InGaZnO4 in the amorphous phase, O atom (bonded to 1 In and 3 Zn; 3.54 Å from the defect) at interstitial H (charge -1; as a hydroxyl; nearest metals Zn at 2.3 Å, In at 2.4 Å, Zn at 2.4 Å, Zn at 2.5 Å and Zn at 2.8 Å); HSE06 on r2SCAN geometries (remark: such values missed their lab check; a learned potential made the glass; it may ionize in a larger cell; metals trap two of the electrons, and in HSE06 such forms are almost never as stable as charge +1; includes a lasting rearrangement of the glass); quadrupole coupling C_Q of ¹⁷O -2.97 MHz